When orthorhombic V$_2$HfN in Cmmm, No. 65 (on the lattice of HfTi2N) is calculated with PBEsol+DMFT, the theoretical band gap is 0.00 eV.
We ran hybrid DFT (HSE06) on trigonal MgS in P3m1, No. 156 and found that its theoretical band gap is 4.54 eV.